Simulation summary

| Crystal | Symmetry | Case | Theory | Remark | Result |
|---|---|---|---|---|---|
| hydroxylated α-Al2O3(0001), with 15.3 bridging OH per nm² | - | reaction O-H* + GaEt3 → O-GaEt2* + C2H6 (first ligand exchange), 1.37 nm² cell | RPBE//r²SCAN+rVV10 | not checked against measurements | pre-reaction adsorption energy, negative when bound 0.41 eV; E(separated products) − E(separated reactants) -0.57 eV; overall reaction energy at the best site found, separated reactants to separated products -0.53 eV; energy change from separated reactants to products still adsorbed on the surface -0.37 eV; desorption energy of the gaseous product -0.20 eV |
| bare Co(0001) surface | - | reaction Zr(NMe2)4 → C8H23N4Zr* + H* (by C-H scission; Zr(NMe2)4 = tetrakis(dimethylamido)zirconium), in-plane cell area 0.84 nm² | optB88-vdW//r²SCAN+rVV10 | not checked against measurements | ΔEr for forming the adsorbed products from the non-interacting reactants, with the surface annealed -2.59 eV |
| Ti adlayer on the mixed Si/Ti-terminated Ti5Si3(0001) surface | - | slab cell with a surface area of 1.44 nm² | optB88-vdW//rev-vdW-DF2 | not checked against measurements; lies above a mixture of thinner and denser layers in rev-vdW-DF2; its magnetic state may differ from rev-vdW-DF2's | mean energy of formation per adsorbate from Ti(s) at 6.9 per nm² 0.07 eV; mean energy of formation per adsorbate from Ti(s) at 8.3 per nm² 0.10 eV; mean energy of formation per adsorbate from Ti(s) at 9.7 per nm² 0.11 eV; mean energy of formation per adsorbate from Ti(s) at 11.1 per nm² 0.11 eV |
| a free-standing (101) film of 4 cation layers cut from anatase (I41/amd) TiO2 | - | 2×1 cell, with 2 × (O replaced by NH) on each face per 39 Å² cell | r²SCAN on r²SCAN+rVV10 geometries | not checked against measurements; these methods wrongly put other TiO2 phases below rutile | energy relative to the bulk rutile (P42/mnm) phase and free NH3 and H2O at 0 K 395.5 meV per cation; bulk transformation energy from rutile (P42/mnm) to the polymorph from which the slab was cut -42.5 meV per cation |
| (La, Mo)-codoped t-HfO2 (P42/nmc) with dopants on 12.5% and 6.25% of cation sites, respectively | - | zero external stress, random alloy modelled by one Hf26La4Mo2O64 SQS | r²SCAN+rVV10 | the tetragonal cell is distorted, and is tetragonal only on average | effective number of nearest neighbors of La 7.6; mean interatomic distance from La to its bonded neighbors 2.425 angstrom; effective number of nearest neighbors of Hf 6.4; mean interatomic distance from Hf to its bonded neighbors 2.129 angstrom; effective number of nearest neighbors of Mo 4.6; mean interatomic distance from Mo to its bonded neighbors 1.838 angstrom |
| the gas-phase abstraction Ir(MeCp)(chd) + O → Ir(cyclo[C(CH2)CHCHCHCH])(chd) + OH | - | chd: 1,3-cyclohexadiene | PBE0-D3(BJ)//ωB97X-D3(BJ) | the same calculation in ωB97M-V missed its lab check on activation energies; a lower saddle may exist | H(TS) − H(separated reactants) at 298 K on the triplet (S = 1) surface -16.3 kJ/mol |
| gaseous Cu(OMe)2 | - | name: dimethoxocopper | r²SCAN-D4//ωB97X-D3(BJ) | not checked against measurements | IE_v 8.82 eV |
| Ta(CO)2* → Ta(CO)* + CO* on Al-terminated Al3Ta(110) | - | - | rev-vdW-DF2 | - | r(Ta···C) of the scissile bond in the transition structure 3.31 angstrom; magnitude of the imaginary frequency at the transition state in the rigid-slab approximation 82 cm-1; net QTAIM charge on the adsorbate in the transition state -1.14 e; ZPE correction to Ea,fwd -0.03 eV |
| a-Si3N4 with an areal density of 4.3 per nm² for NH2 and 4.3 per nm² for NH | - | HfCl4 adsorbed on a full inhibitor layer of 1,2-ethanedithiol (bound by ethanedithiol + NH2* → C2H5S2* + NH3; 3.4 per nm²), less one molecule per cell,, surface cell area 1.16 nm², p = 10 Pa | transition-state theory on ωB97M-V//r²SCAN+rVV10 | not checked against measurements; one patch of a glass that a learned potential made; the reference layer relaxed to a lower form; the slab has a lower form; with estimated vibrations | log10 of the equilibrium fractional coverage by the intact molecule at 250 °C, ignoring reactions -0.2 |
| β-LiPb | Pm-3m | r2SCAN structure | LAK | the lattice has imaginary phonons at 295 K in one or more functionals | ballistic-limit conductance per cross-sectional area, current crossing the (001) plane 0.785 ×10¹⁵ S/m²; ballistic-limit conductance per cross-sectional area, current crossing the (110) plane 0.904 ×10¹⁵ S/m²; ballistic-limit conductance per cross-sectional area, current crossing the (111) plane 0.991 ×10¹⁵ S/m² |
| bond-breaking step O3* → O2* + O* on chlorine-precovered rhodium (111), 6.0 Cl nm⁻² | - | slab cell with a surface area of 1.01 nm² | harmonic transition-state theory on RPBE//rev-vdW-DF2 | an adsorbed state may be short-lived; it may split as it lands; the saddle has no imaginary mode on a rigid slab; the saddle is mainly another motion than the bond's breaking | log10 k_fwd (s⁻¹) at 200 °C 11.2; log10 k_fwd (s⁻¹) at 300 °C 11.4; log10 k_fwd (s⁻¹) at 400 °C 11.6 |
| Si-terminated TaSi2(10-12) with one Ta atom 0.8 Å below the surface replaced by P | - | phosphorus relaxes away from the ideal site | rev-vdW-DF2 | - | height of the phosphorus atom over the uppermost atoms of the pristine surface 0.68 angstrom; P offset from the lattice site 2.05 angstrom; shortest P–Si distance 2.29 angstrom; shortest P–Ta distance 2.62 angstrom; Bader charge on P -0.71 e; maximum atomic displacement d_max in the host 0.79 angstrom |
| CF3OCF3 → CF3O + CF3 (gas phase) | - | parent molecule: bis(trifluoromethyl) ether | r²SCAN-D4//ωB97X-D3(BJ) | not checked against measurements | D_0 4.21 eV |
| amorphous In-Ga mixed oxide with a molar In-to-Ga ratio of 2:1 | - | In atom (neighbours O at 2.06, 2.10, 2.12 and 2.15 Å; H at 1.88 Å; nearest metal Ga at 3.18 Å; 1.88 Å from the defect) at interstitial H (charge -1; as H on metal; nearest metals In at 1.9 Å, In at 1.9 Å, In at 2.8 Å, In at 3.0 Å and In at 3.3 Å) | LAK on r²SCAN geometries | such values missed their lab check, which had only other elements; a learned potential made the glass; usually not the lowest form at this charge; includes a lasting rearrangement of the glass | C_Q(¹¹⁵In) 189 MHz; quadrupolar asymmetry parameter ηQ 0.62 |
| hydroxylated (-111) surface of monoclinic ZrO2 with 4.5 bridging OH groups per nm² | - | band of the O-H stretch of OH bonded to two Zr (the higher in wavenumber of 2 such; one mode per cell) at the reacting site after the step O-H* + MoO2Cl2 → O-MoO2Cl* + HCl, 1.3 nm² per periodic cell | r²SCAN+rVV10 | the product may have lower forms | ⟨d⟩ of the stretching bonds 0.960 angstrom; bond-projected interatomic force constant in Cartesian coordinates 50.4 eV/Å² |
| wurtzite AlN with Mg on 25% of the cation sites and Ta on 12.5% of the cation sites | - | (0001) film at -2% biaxial strain, one quasi-random Al30Mg12Ta6N48 cell | LDA | not checked against measurements | clamped static relative permittivity perpendicular to the c axis 9.12; clamped static relative permittivity along the c axis 11.19 |
| vacant O site in amorphous Ga–Zn oxide (Ga:Zn = 5:1) | - | 174-atom supercell, sample 3 | HSE06 + transition-state theory with r²SCAN prefactors | a learned potential made the glass; not checked against measurements; corrected for the glass's own relaxation | activation energy for defect diffusion (charge +2, 100–400 °C) 1.54 eV; log10 of the pre-exponential factor of the diffusion coefficient in cm²/s, q = +2, from 100 to 400 °C -1.3 |
| product complex of the gas-phase reaction Si(CH3)2(N(CH3)2)2 + SiH(OSiH3)3 → SiH(CH3)2(N(CH3)2) + Si(OSiH3)3(N(CH3)2) | - | singlet; second reactant: a molecular model of a hydride; surface modeled: silica | PW6B95-D3(BJ)//ωB97X-D3(BJ) | not checked against measurements | relative enthalpy at 298 K (vs. separated reactants) -38.1 kJ/mol |
| bare Mo(110) surface | - | Mo(CO)6 adsorbed on a full inhibitor layer of (dimethylamino)trimethylsilane (bound by SiMe3(NMe2) → SiC5H14N* + ½ H2; 2.0 per nm²), in-plane cell area 1.54 nm² | r²SCAN+rVV10 | not checked against measurements; it binds more strongly between the inhibitors; its electronic state is in doubt | non-dissociative adsorption energy (negative if bound) -0.33 eV |
| bare W(110) | - | C atom (bonded to 3 H and N; one of 2 alike) of intact adsorbed 1,3-dimethylimidazol-2-ylidene, coverage 0.88 per nm² | r²SCAN+rVV10 | - | C–H bond length 1.09 angstrom; C–N bond length 1.46 angstrom; height above the topmost non-hydrogen atom of the adsorbate-free surface 3.2 angstrom |
| Ni(CH2CHCH2)2(g) + 2 SiH3N(CH3)2(g) → NiSi2(s) + 2 CH3CHCH2(g) + 2 CH3NCH2(g) + 3 H2(g) | - | - | r²SCAN+rVV10//rev-vdW-DF2 | this method missed its lab check, putting depositions too far uphill | electronic energy of reaction 0.11 eV; reaction free energy ΔG(T = 200 °C, pi = 1 bar for each gas) -2.70 eV; reaction free energy ΔG(T = 300 °C, pi = 1 bar for each gas) -3.22 eV; reaction free energy ΔG(T = 400 °C, pi = 1 bar for each gas) -3.75 eV |
| SiHF2* → SiHF* + F* on C49 TiSi2(021) (Si-terminated, a < c < b setting) | - | - | optB88-vdW//rev-vdW-DF2 | the same calculation in rev-vdW-DF2 missed its lab check | energy barrier for the surface reaction from the adsorbed initial state 0.76 eV |
| interstitial Cl in a heterostructure of monoclinic ZrO2(010) between TiN(001) electrodes carrying 5.5 extra O per square nanometre | - | distance to the outermost electrode plane 2.3 Å, interface 1, sheet density 9.2×10¹³ cm⁻² | PBEsol | one site in one model | number of electrons the electrode gains from the defect, from Bader analysis -0.50; Bader charge on Cl -0.61 e |
| CBr + I⁻ channel of DEA to gaseous CBrI | - | - | ωB97M-V//ωB97X-D3(BJ) | not checked against measurements | 0 K thermochemical limit for the reaction -1.01 eV |
| β-Ga2O3 | C2/m | vacancy of O next to interstitial H, on the O site with 3 Ga neighbours at a mean 1.91 Å, net spin 1 μB at charge +2 and 0 μB at charge +1, in a metastable form at charge +2 | HISS | one charge is never the lowest (negative U); the pair isn't bound at some charges; the host also self-traps holes; such barriers missed their lab check, and real ones can be far lower | classical barrier for hole capture at charge state +1 (configuration-coordinate diagram) 0.15 eV |
| gas-phase dissociation PH2(iPr)⁺ → PH2⁺ + iPr | - | - | ωB97M-V//ωB97X-D3(BJ) | not checked against measurements | D(0 K) 3.83 eV |
| isolated neutral Se–Kr atom pair | - | lowest-energy electronic solution found, vs. two non-interacting atoms | scalar-relativistic LDA | not checked against measurements | interatomic potential at 0.3 Å 7879.1 eV; interatomic potential at 0.35 Å 5304.6 eV; interatomic potential at 0.4 Å 3699.5 eV; interatomic potential at 0.45 Å 2635.3 eV; interatomic potential at 0.5 Å 1940.5 eV; interatomic potential at 0.6 Å 1092.6 eV |
| Cu2O(100) surface bearing 5.6 bridging OH groups per nm², representing the native oxide of copper | - | reaction AlMe2(OiPr) → AlMe(OiPr)* + Me* (AlMe2(OiPr) = isopropoxodimethylaluminium), surface cell area 1.43 nm², p = 10 Pa | transition-state theory on optB88-vdW//r²SCAN+rVV10 | r2SCAN+rVV10 missed its lab check on sticking probabilities; includes a rearrangement of the surface; with estimated vibrations | log10[k(250 °C)/s⁻¹] for the adsorbed precursor state reacting 2.8 |
| calcium difluoride (CaF2) | Fm-3m | O_i center | HSE06 | a lower state may be missing; the guest may have taken a host atom's site; this method missed its lab check on levels | zero-phonon energy for hole capture at a centre of charge -2 4.98 eV; E_rel (h⁺ capture at q = -2) 1.85 eV; avg. phonon energy (h⁺ capture at q = -2) 43 meV; lower limit on the Huang–Rhys factor for hole capture by a center of charge -2 42.8; classical energy barrier for hole capture by multiphonon emission at charge -2 1.31 eV; peak emission energy Eem for hole capture at charge -2 (if radiative) 3.12 eV |
| Gd-doped tetragonal (P42/nmc) Hf0.5Zr0.5O2 with Gd on 6.25% of cation sites and compensating vacancies on 1.56% of O sites | - | epitaxially strained to the (001) plane of the polar phase at -3% biaxial strain, in its own lowest-energy orientation, single Hf15Zr15Gd2O63 SQS | PBEsol | not checked against measurements | shortest axis of the pseudocubic unit cell 4.901 angstrom; middle pseudocubic lattice parameter 5.101 angstrom; largest pseudocubic lattice parameter 5.211 angstrom |
| a-SiO2 slab with 4.1 surface OH per nm² | - | reaction O-H* + Ru(acac)3 → O-Ru(acac)2* + Hacac (Ru(acac)3 = tris(acetylacetonato)ruthenium) at a full inhibitor layer of acetic acid (bound by AcOH + OH* → C2H3O2* + H2O; 3.4 per nm²), less one molecule per cell,, surface cell area 1.45 nm², p = 10 Pa | transition-state theory on rev-vdW-DF2//r²SCAN+rVV10 | not checked against measurements; crowded by its periodic images; from a constrained structure, not a true saddle; one patch of a glass that a learned potential made; the slab has a lower form; the top may be a constrained point on the way into the layer; with estimated vibrations | activation energy for reaction out of the adsorbed state from the Arrhenius equation at 250 °C 1.82 eV; log10[k(250 °C)/s⁻¹] for the adsorbed precursor state reacting -7.0 |
| gas-phase dissociative ionization e⁻ + MoO2Me → Mo(O)Me⁺ + O + 2 e⁻ | - | - | PBE0-D3(BJ)//ωB97X-D3(BJ) | not checked against measurements | 0 K thermochemical limit for the reaction 13.89 eV |